Calculated properties

crystal & case & theory & remark & result \\
\hline
In-Zn-O in the amorphous phase (In:Zn at. ratio 1:1) & O atom (of a hydroxyl; neighbours Zn at 2.03 Å (which has 5 O), In at 2.27 Å (6 O), In at 2.36 Å (5 O); H at 0.984 Å; 0.98 Å from the defect) at interstitial H (charge +1; as a hydroxyl; nearest metals Zn at 2.5 Å, Zn at 2.6 Å, Zn at 2.6 Å, In at 2.6 Å and In at 2.8 Å) & LAK with a full core hole on r²SCAN geometries & such values missed their lab check; a learned potential made the glass & O K-edge absorption onset shift relative to the same atom without the defect 1.76 eV; shift of the intensity-weighted mean energy of the O K-edge absorption vs. the same atom with the defect absent 1.15 eV \\
In-Ga-O in the amorphous phase (In:Ga at. ratio 1:1) & O atom (of those within 4 Å) whose 1s level changes most at an O vacancy (charge +2) & r²SCAN with half a core hole & such values missed their lab check; a learned potential made the glass; some sites aren't minima in HSE06; some sites include a lasting rearrangement of the glass & chemical shift of the O K-edge NEXAFS onset from the same atom's defect-free value, mean across the 10 sites with 2 In and 1 Ga in the first coordination shell -0.14 eV; chemical shift of the O K-edge NEXAFS onset from the same atom's defect-free value, mean across the 3 sites with 2 In and 2 Ga in the first coordination shell 0.18 eV; averaged shift in the absorption threshold energy of the O K edge relative to the same atom without the defect, 3 sites bonded to 3 In -0.43 eV; chemical shift of the O K-edge NEXAFS onset from the same atom's defect-free value, mean across the 9 sites with 3 In and 1 Ga in the first coordination shell 0.08 eV; averaged shift in the absorption threshold energy of the O K edge relative to the same atom without the defect, 3 sites bonded to 4 In 0.11 eV; chemical shift of the O K-edge NEXAFS onset from the same atom's defect-free value, mean across the 9 sites with 1 In and 2 Ga in the first coordination shell -0.15 eV \\
amorphous In-Ga-Zn-O (In:Ga:Zn = 1:3:2) & O atom (neighbours Ga at 1.93 Å (which has 4 O), Zn at 2.02 Å (4 O), Zn at 2.02 Å (4 O), In at 2.11 Å (4 O); 3.98 Å from the defect) at an O vacancy (charge 0; the missing O was bonded to 1 In, 2 Ga and 1 Zn; nearest metals In at 1.6 Å, Ga at 2.0 Å, Zn at 2.1 Å, Ga at 2.2 Å and Zn at 3.6 Å) & r²SCAN with a full core hole & such values missed their lab check; a learned potential made the glass & O K-edge absorption onset shift relative to the same atom without the defect 0.30 eV; shift of the intensity-weighted mean energy of the O K-edge absorption vs. the same atom with the defect absent -0.11 eV \\
amorphous In-Ga-Zn-O (In:Ga:Zn = 3:2:1) & O atom (of a hydroxyl; neighbours Ga at 2.05 Å (which has 6 O), In at 2.26 Å (5 O), In at 2.54 Å (5 O); H at 0.984 Å; 0.98 Å from the defect) at interstitial H (charge +1; as a hydroxyl; nearest metals Ga at 2.4 Å, In at 2.6 Å, Zn at 2.6 Å, Ga at 2.8 Å and In at 3.1 Å) & LAK with a full core hole on r²SCAN geometries & such values missed their lab check; a learned potential made the glass & O K-edge absorption onset shift relative to the same atom without the defect 1.85 eV; shift of the intensity-weighted mean energy of the O K-edge absorption vs. the same atom with the defect absent 0.79 eV \\
amorphous In-Ga-Zn-O (In:Ga:Zn = 1:3:6) & O atom (neighbours Ga at 1.86 Å (which has 5 O), Zn at 1.87 Å (4 O), Zn at 1.91 Å (4 O); 2.98 Å from the defect) at an O vacancy (charge +2; the missing O was bonded to 1 Ga and 3 Zn; nearest metals Zn at 1.7 Å, Ga at 2.3 Å, Ga at 2.6 Å, Zn at 2.8 Å and Zn at 2.8 Å) & r²SCAN with a full core hole & such values missed their lab check; a learned potential made the glass; includes a lasting rearrangement of the glass & O K-edge absorption onset shift relative to the same atom without the defect -0.51 eV; shift of the intensity-weighted mean energy of the O K-edge absorption vs. the same atom with the defect absent 0.24 eV \\
Ga-Zn-O in the amorphous phase (Ga:Zn at. ratio 1:1) & O atom (of a hydroxyl; neighbours Ga at 1.88 Å (which has 4 O), Zn at 1.94 Å (4 O); H at 0.981 Å; 0.98 Å from the defect) at interstitial H (charge +1; as a hydroxyl; nearest metals Zn at 2.3 Å, Zn at 2.3 Å, Ga at 2.4 Å, Zn at 2.5 Å and Ga at 3.0 Å) & LAK with a full core hole on r²SCAN geometries & such values missed their lab check; a learned potential made the glass & O K-edge absorption onset shift relative to the same atom without the defect 2.07 eV; shift of the intensity-weighted mean energy of the O K-edge absorption vs. the same atom with the defect absent 1.30 eV \\
amorphous Ga-Zn oxide (Ga:Zn = 5:1) & O atom (of a hydroxyl; neighbours Ga at 1.89 Å (which has 4 O), Ga at 1.92 Å (4 O); H at 0.972 Å; 0.97 Å from the defect) at interstitial H (charge +1; as a hydroxyl; nearest metals Ga at 2.4 Å, Ga at 2.5 Å, Ga at 2.9 Å, Ga at 3.1 Å and Zn at 3.3 Å) & LAK with a full core hole on r²SCAN geometries & such values missed their lab check; a learned potential made the glass & O K-edge absorption onset shift relative to the same atom without the defect 2.05 eV; shift of the intensity-weighted mean energy of the O K-edge absorption vs. the same atom with the defect absent 0.95 eV \\
amorphous In-Ga-Zn-O (In:Ga:Zn = 2:1:3) & O atom (of a hydroxyl; neighbours Zn at 1.98 Å (which has 4 O), In at 2.17 Å (6 O), Zn at 2.19 Å (5 O); H at 1.013 Å; 1.01 Å from the defect) at interstitial H (charge +1; as a hydroxyl; nearest metals Zn at 2.4 Å, Zn at 2.5 Å, In at 2.5 Å, Ga at 2.7 Å and In at 2.7 Å) & LAK with a full core hole on r²SCAN geometries & such values missed their lab check; a learned potential made the glass; includes a lasting rearrangement of the glass & O K-edge absorption onset shift relative to the same atom without the defect 2.26 eV; shift of the intensity-weighted mean energy of the O K-edge absorption vs. the same atom with the defect absent 1.35 eV \\
In-Zn-O in the amorphous phase (In:Zn at. ratio 2:1) & O atom (neighbours In at 2.12 Å (which has 5 O), In at 2.13 Å (5 O), In at 2.42 Å (5 O), In at 2.49 Å (6 O); 2.44 Å from the defect) at an O vacancy (charge +2; the missing O was bonded to 4 In; nearest metals In at 2.4 Å, In at 2.4 Å, In at 2.7 Å, In at 2.9 Å and Zn at 3.6 Å) & r²SCAN with a full core hole & such values missed their lab check; a learned potential made the glass & O K-edge absorption onset shift relative to the same atom without the defect -0.21 eV; shift of the intensity-weighted mean energy of the O K-edge absorption vs. the same atom with the defect absent -0.24 eV \\
In-Ga-O in the amorphous phase (In:Ga at. ratio 3:1) & O atom (of a hydroxyl; neighbours In at 2.24 Å (which has 6 O), In at 2.28 Å (5 O), In at 2.33 Å (6 O); H at 1.004 Å; 1.0 Å from the defect) at interstitial H (charge +1; as a hydroxyl; nearest metals In at 2.6 Å, In at 2.6 Å, In at 2.6 Å, In at 2.8 Å and In at 3.2 Å) & r²SCAN with half a core hole & such values missed their lab check; a learned potential made the glass; includes a lasting rearrangement of the glass & O K-edge absorption onset shift relative to the same atom without the defect 1.56 eV; shift of the intensity-weighted mean energy of the O K-edge absorption vs. the same atom with the defect absent 1.51 eV \\
underdense amorphous InGaZnO4 of density 4.75 g/cm³ & O atom (neighbours Zn at 1.91 Å (which has 4 O), In at 2.07 Å (4 O), In at 2.20 Å (5 O); 2.87 Å from the defect) at an O vacancy (charge 0; the missing O was bonded to 3 In; nearest metals In at 1.8 Å, In at 1.9 Å, In at 2.3 Å, Ga at 3.2 Å and Zn at 3.6 Å) & r²SCAN with half a core hole & such values missed their lab check; a learned potential made the glass & O K-edge absorption onset shift relative to the same atom without the defect -0.79 eV; shift of the intensity-weighted mean energy of the O K-edge absorption vs. the same atom with the defect absent -0.17 eV \\
In-Ga-O in the amorphous phase (In:Ga at. ratio 2:1) & O atom (neighbours Ga at 1.84 Å (which has 4 O), In at 2.19 Å (5 O), In at 2.44 Å (5 O), In at 2.44 Å (6 O); 2.33 Å from the defect) at an O vacancy (charge 0; the missing O was bonded to 2 In and 2 Ga; nearest metals Ga at 1.6 Å, In at 2.1 Å, Ga at 2.2 Å, In at 2.4 Å and Ga at 3.4 Å) & r²SCAN with half a core hole & such values missed their lab check; a learned potential made the glass; the structure isn't a minimum in HSE06 & O K-edge absorption onset shift relative to the same atom without the defect -0.41 eV; shift of the intensity-weighted mean energy of the O K-edge absorption vs. the same atom with the defect absent -0.30 eV \\
Ga2O3 (amorphous) & O atom (neighbours Ga at 1.79 Å (which has 4 O), Ga at 1.88 Å (5 O), Ga at 1.99 Å (5 O); 1.44 Å from the defect) at an O vacancy (charge +2; the missing O was bonded to 3 Ga; nearest metals Ga at 1.6 Å, Ga at 2.1 Å, Ga at 2.2 Å, Ga at 3.1 Å and Ga at 3.3 Å) & r²SCAN with a full core hole & such values missed their lab check; a learned potential made the glass; includes a lasting rearrangement of the glass & O K-edge absorption onset shift relative to the same atom without the defect 0.72 eV; shift of the intensity-weighted mean energy of the O K-edge absorption vs. the same atom with the defect absent -0.32 eV \\
amorphous In-Ga-Zn-O (In:Ga:Zn = 2:1:2) & O atom (of those within 4 Å) whose 1s level changes most at an O vacancy (charge +2) & r²SCAN with a full core hole & such values missed their lab check; a learned potential made the glass; some sites include a lasting rearrangement of the glass & chemical shift of the O K-edge NEXAFS onset from the same atom's defect-free value, mean across the 3 sites with 2 In and 2 Zn in the first coordination shell -0.35 eV; chemical shift of the O K-edge NEXAFS onset from the same atom's defect-free value, mean across the 3 sites with 3 In and 1 Zn in the first coordination shell 0.13 eV; O K-edge XANES onset-energy shift relative to the defect-free host at the same atom, averaged over the 4 sites coordinated by 1 In, 1 Ga and 1 Zn -0.05 eV; shift of the intensity-weighted mean energy of the oxygen K-edge absorption from the same atom's defect-free value, averaged across 31 sites -0.05 eV; minimum signed shift among 31 sites of the O K-edge NEXAFS centroid from that of the same atom in the defect-free cell -0.65 eV; shift of the intensity-weighted mean energy of the oxygen K-edge absorption from the same atom's defect-free value, maximum over 31 sites 0.54 eV \\
amorphous In-Ga-Zn oxide (In:Ga:Zn = 2:1:1) & O atom (neighbours Ga at 1.86 Å (which has 4 O), In at 2.25 Å (4 O), Zn at 2.25 Å (4 O), In at 2.29 Å (6 O); 2.45 Å from the defect) at an O vacancy (charge 0; the missing O was bonded to 1 In, 1 Ga and 1 Zn; nearest metals Ga at 1.5 Å, In at 1.7 Å, Zn at 2.0 Å, Ga at 3.1 Å and Zn at 3.5 Å) & LAK with a full core hole on r²SCAN geometries & such values missed their lab check; a learned potential made the glass & O K-edge absorption onset shift relative to the same atom without the defect -0.05 eV; shift of the intensity-weighted mean energy of the O K-edge absorption vs. the same atom with the defect absent -0.04 eV \\
In-Zn-O in the amorphous phase (In:Zn at. ratio 5:1) & O atom (of a hydroxyl; neighbours In at 2.23 Å (which has 5 O), In at 2.23 Å (5 O), In at 2.27 Å (6 O); H at 0.988 Å; 0.99 Å from the defect) at interstitial H (charge +1; as a hydroxyl; nearest metals In at 2.6 Å, In at 2.8 Å, In at 2.9 Å, In at 2.9 Å and In at 3.1 Å) & r²SCAN with a full core hole & such values missed their lab check; a learned potential made the glass & O K-edge absorption onset shift relative to the same atom without the defect 2.33 eV; shift of the intensity-weighted mean energy of the O K-edge absorption vs. the same atom with the defect absent 1.01 eV \\
In-Zn-O in the amorphous phase (In:Zn at. ratio 1:5) & O atom (neighbours Zn at 1.91 Å (which has 4 O), Zn at 1.96 Å (3 O), Zn at 2.03 Å (4 O), In at 2.16 Å (5 O); 2.51 Å from the defect) at an O vacancy (charge 0; the missing O was bonded to 1 In and 3 Zn; nearest metals Zn at 1.7 Å, Zn at 1.7 Å, Zn at 1.7 Å, In at 2.5 Å and In at 3.4 Å) & r²SCAN with a full core hole & such values missed their lab check; a learned potential made the glass & O K-edge absorption onset shift relative to the same atom without the defect -0.41 eV; shift of the intensity-weighted mean energy of the O K-edge absorption vs. the same atom with the defect absent -0.16 eV \\
amorphous In-Ga-Zn oxide (In:Ga:Zn = 1:1:4) & O atom (of those within 4 Å) whose 1s level changes most at an O vacancy (charge +2) & r²SCAN with a full core hole & such values missed their lab check; a learned potential made the glass; some sites include a lasting rearrangement of the glass & chemical shift of the O K-edge NEXAFS onset from the same atom's defect-free value, mean across the 4 sites with 1 Ga and 3 Zn in the first coordination shell 0.34 eV; O K-edge XANES onset-energy shift relative to the defect-free host at the same atom, averaged over the 5 sites coordinated by 1 In, 1 Ga and 1 Zn -0.35 eV; averaged shift in the absorption threshold energy of the O K edge relative to the same atom without the defect, 4 sites bonded to 4 Zn -0.27 eV; shift of the intensity-weighted mean energy of the oxygen K-edge absorption from the same atom's defect-free value, averaged across 24 sites -0.12 eV; minimum signed shift among 24 sites of the O K-edge NEXAFS centroid from that of the same atom in the defect-free cell -0.81 eV; shift of the intensity-weighted mean energy of the oxygen K-edge absorption from the same atom's defect-free value, maximum over 24 sites 0.20 eV \\
amorphous In-Ga-Zn-O (In:Ga:Zn = 4:1:1) & O atom (neighbours In at 2.12 Å (which has 6 O), In at 2.15 Å (4 O), In at 2.22 Å (6 O), In at 2.33 Å (5 O); 2.38 Å from the defect) at an O vacancy (charge 0; the missing O was bonded to 4 In; nearest metals In at 1.6 Å, In at 1.9 Å, In at 2.0 Å, In at 2.7 Å and In at 3.6 Å) & r²SCAN with half a core hole & such values missed their lab check; a learned potential made the glass & O K-edge absorption onset shift relative to the same atom without the defect -0.84 eV; shift of the intensity-weighted mean energy of the O K-edge absorption vs. the same atom with the defect absent -0.44 eV \\
amorphous In-Ga-Zn-O (In:Ga:Zn = 10:1:1) & O atom (neighbours Zn at 1.86 Å (which has 4 O), In at 2.08 Å (6 O), In at 2.14 Å (4 O); 2.7 Å from the defect) at an O vacancy (charge 0; the missing O was bonded to 2 In, 1 Ga and 1 Zn; nearest metals In at 1.4 Å, Ga at 1.7 Å, In at 2.5 Å, Zn at 2.6 Å and In at 3.5 Å) & r²SCAN with a full core hole & such values missed their lab check; a learned potential made the glass & O K-edge absorption onset shift relative to the same atom without the defect -0.30 eV; shift of the intensity-weighted mean energy of the O K-edge absorption vs. the same atom with the defect absent 0.35 eV \\
amorphous Ga-Zn oxide (Ga:Zn = 2:1) & O atom (neighbours Ga at 1.89 Å (which has 4 O), Zn at 1.91 Å (3 O), Ga at 2.03 Å (3 O); 2.69 Å from the defect) at an O vacancy (charge 0; the missing O was bonded to 2 Ga and 1 Zn; nearest metals Ga at 1.5 Å, Ga at 1.7 Å, Zn at 2.6 Å, Zn at 3.2 Å and Ga at 3.6 Å) & LAK with a full core hole on r²SCAN geometries & such values missed their lab check; a learned potential made the glass & O K-edge absorption onset shift relative to the same atom without the defect -0.29 eV; shift of the intensity-weighted mean energy of the O K-edge absorption vs. the same atom with the defect absent -0.08 eV \\
amorphous In-Ga-Zn-O (In:Ga:Zn = 2:3:1) & O atom (of those within 4 Å) whose 1s level changes most at an O vacancy (charge 0) & r²SCAN with half a core hole & such values missed their lab check; a learned potential made the glass; some sites may ionize in a larger cell; some sites include a lasting rearrangement of the glass & chemical shift of the O K-edge NEXAFS onset from the same atom's defect-free value, mean across the 3 sites with 3 In and 1 Zn in the first coordination shell -0.56 eV; chemical shift of the O K-edge NEXAFS onset from the same atom's defect-free value, mean across the 5 sites with 1 In and 2 Ga in the first coordination shell -0.58 eV; O K-edge XANES onset-energy shift relative to the defect-free host at the same atom, averaged over the 4 sites coordinated by 1 In, 1 Ga and 1 Zn -0.23 eV; shift of the intensity-weighted mean energy of the oxygen K-edge absorption from the same atom's defect-free value, averaged across 32 sites -0.12 eV; minimum signed shift among 32 sites of the O K-edge NEXAFS centroid from that of the same atom in the defect-free cell -0.95 eV; shift of the intensity-weighted mean energy of the oxygen K-edge absorption from the same atom's defect-free value, maximum over 32 sites 0.41 eV \\
In-Ga-O in the amorphous phase (In:Ga at. ratio 1:2) & O atom (neighbours Ga at 1.83 Å (which has 4 O), Ga at 1.86 Å (4 O), In at 2.17 Å (5 O); 2.64 Å from the defect) at an O vacancy (charge 0; the missing O was bonded to 2 In and 2 Ga; nearest metals Ga at 1.5 Å, In at 1.8 Å, In at 2.2 Å, Ga at 2.5 Å and Ga at 3.7 Å) & r²SCAN with a full core hole & such values missed their lab check; a learned potential made the glass & O K-edge absorption onset shift relative to the same atom without the defect -0.23 eV; shift of the intensity-weighted mean energy of the O K-edge absorption vs. the same atom with the defect absent -0.22 eV \\
amorphous In-Ga-Zn oxide (In:Ga:Zn = 5:1:3) & O atom (of a hydroxyl; neighbours Ga at 1.97 Å (which has 4 O), In at 2.16 Å (5 O), Zn at 2.35 Å (5 O); H at 0.994 Å; 0.99 Å from the defect) at interstitial H (charge +1; as a hydroxyl; nearest metals Ga at 2.3 Å, In at 2.5 Å, Ga at 2.8 Å, In at 2.9 Å and Zn at 3.0 Å) & r²SCAN with a full core hole & such values missed their lab check; a learned potential made the glass; includes a lasting rearrangement of the glass & O K-edge absorption onset shift relative to the same atom without the defect 1.55 eV; shift of the intensity-weighted mean energy of the O K-edge absorption vs. the same atom with the defect absent 1.07 eV \\
In-Zn-O in the amorphous phase (In:Zn at. ratio 1:2) & O atom (of a hydroxyl; neighbours In at 2.12 Å (which has 6 O), In at 2.14 Å (6 O); H at 0.978 Å; 0.98 Å from the defect) at interstitial H (charge +1; as a hydroxyl; nearest metals Zn at 2.3 Å, In at 2.5 Å, In at 2.6 Å, In at 2.8 Å and In at 2.9 Å) & LAK with a full core hole on r²SCAN geometries & such values missed their lab check; a learned potential made the glass & O K-edge absorption onset shift relative to the same atom without the defect 2.01 eV; shift of the intensity-weighted mean energy of the O K-edge absorption vs. the same atom with the defect absent 1.02 eV \\
amorphous In-Ga-Zn-O (In:Ga:Zn = 1:4:1) & O atom (neighbours Ga at 1.86 Å (which has 5 O), Ga at 1.86 Å (3 O); 3.15 Å from the defect) at an O vacancy (charge 0; the missing O was bonded to 3 Ga; nearest metals Ga at 1.5 Å, Ga at 1.7 Å, Ga at 2.5 Å, Ga at 3.3 Å and Ga at 3.5 Å) & r²SCAN with a full core hole & such values missed their lab check; a learned potential made the glass & O K-edge absorption onset shift relative to the same atom without the defect -0.48 eV; shift of the intensity-weighted mean energy of the O K-edge absorption vs. the same atom with the defect absent 0.04 eV \\
amorphous In-Ga-Zn-O (In:Ga:Zn = 1:1:2) & O atom (neighbours Zn at 1.86 Å (which has 3 O), Ga at 1.87 Å (4 O), Ga at 1.89 Å (4 O); 3.33 Å from the defect) at an O vacancy (charge +2; the missing O was bonded to 2 In and 1 Ga; nearest metals In at 2.3 Å, In at 2.3 Å, Ga at 3.2 Å, Ga at 3.3 Å and Ga at 3.3 Å) & r²SCAN with a full core hole & such values missed their lab check; a learned potential made the glass; includes a lasting rearrangement of the glass & O K-edge absorption onset shift relative to the same atom without the defect -0.09 eV; shift of the intensity-weighted mean energy of the O K-edge absorption vs. the same atom with the defect absent 0.01 eV \\
amorphous In-Ga-Zn-O (In:Ga:Zn = 1:2:1) & O atom (neighbours Ga at 1.85 Å (which has 4 O), Zn at 1.92 Å (4 O), In at 2.06 Å (4 O); 3.03 Å from the defect) at an O vacancy (charge 0; the missing O was bonded to 1 In, 1 Ga and 1 Zn; nearest metals Ga at 1.7 Å, Zn at 1.7 Å, In at 2.9 Å, Ga at 3.1 Å and Ga at 3.2 Å) & LAK with a full core hole on r²SCAN geometries & such values missed their lab check; a learned potential made the glass; includes a lasting rearrangement of the glass & O K-edge absorption onset shift relative to the same atom without the defect -0.21 eV; shift of the intensity-weighted mean energy of the O K-edge absorption vs. the same atom with the defect absent 0.00 eV \\
amorphous In-Ga-Zn-O (In:Ga:Zn = 2:2:1) & O atom (of a hydroxyl; neighbours Ga at 1.93 Å (which has 4 O), Zn at 2.05 Å (4 O), In at 2.24 Å (6 O); H at 0.980 Å; 0.98 Å from the defect) at interstitial H (charge +1; as a hydroxyl; nearest metals Ga at 2.4 Å, Zn at 2.6 Å, In at 2.7 Å, Ga at 2.8 Å and In at 2.9 Å) & r²SCAN with half a core hole & such values missed their lab check; a learned potential made the glass & O K-edge absorption onset shift relative to the same atom without the defect 2.58 eV; shift of the intensity-weighted mean energy of the O K-edge absorption vs. the same atom with the defect absent 1.31 eV \\
amorphous In-Ga-Zn-O (In:Ga:Zn = 3:1:2) & O atom (neighbours Zn at 1.95 Å (which has 4 O), Zn at 2.14 Å (4 O), In at 2.16 Å (5 O), In at 2.25 Å (5 O); 2.63 Å from the defect) at an O vacancy (charge 0; the missing O was bonded to 1 In and 3 Zn; nearest metals In at 1.7 Å, Zn at 2.0 Å, Zn at 2.3 Å, Zn at 2.5 Å and Zn at 3.4 Å) & r²SCAN with a full core hole & such values missed their lab check; a learned potential made the glass; it may ionize in a larger cell & O K-edge absorption onset shift relative to the same atom without the defect 0.07 eV; shift of the intensity-weighted mean energy of the O K-edge absorption vs. the same atom with the defect absent 0.12 eV \\
Ga-Zn-O in the amorphous phase (Ga:Zn at. ratio 1:5) & O atom (of a hydroxyl; neighbours Ga at 1.93 Å (which has 4 O), Zn at 2.13 Å (4 O), Zn at 2.19 Å (4 O); H at 0.993 Å; 0.99 Å from the defect) at interstitial H (charge +1; as a hydroxyl; nearest metals Zn at 2.4 Å, Ga at 2.5 Å, Zn at 2.6 Å, Ga at 2.6 Å and Zn at 2.8 Å) & r²SCAN with half a core hole & such values missed their lab check; a learned potential made the glass & O K-edge absorption onset shift relative to the same atom without the defect 2.16 eV; shift of the intensity-weighted mean energy of the O K-edge absorption vs. the same atom with the defect absent 1.13 eV \\
amorphous In-Zn oxide (In:Zn = 1:3) & O atom (neighbours Zn at 1.94 Å (which has 4 O), Zn at 2.00 Å (3 O), Zn at 2.00 Å (4 O), Zn at 2.13 Å (4 O); 2.59 Å from the defect) at an O vacancy (charge 0; the missing O was bonded to 4 Zn; nearest metals Zn at 1.6 Å, Zn at 1.8 Å, Zn at 1.9 Å, Zn at 2.1 Å and Zn at 3.5 Å) & LAK with a full core hole on r²SCAN geometries & such values missed their lab check; a learned potential made the glass & O K-edge absorption onset shift relative to the same atom without the defect 0.14 eV; shift of the intensity-weighted mean energy of the O K-edge absorption vs. the same atom with the defect absent 0.09 eV \\